Simulation summary

With HSE06 on r2SCAN+rVV10 geometries, we obtain for Si in place of Hf paired with a vacancy of O at the 180° domain wall on (100) in polar orthorhombic (Pca21) Hf0.5Zr0.5O2 (with the tetragonal pattern reversed and the polar layers in register, cations ordered in planes that alternate along c, charge 0, defect at (0, 0, 0) and (0.25, -0.25, 0.25) of the non-polar parent's cell, 3-fold O site, one defect per 51 Å² of wall, wall moving with oxygen crossing the cation plane) (remark: not checked against measurements; the defect partly reverses its neighbours; the wall slides freely from some places; an upper bound) a highest overall climb for the wall to pass the defect (easier direction) of 1.235 eV and a highest overall climb for the wall to pass the defect (harder direction) of 1.497 eV.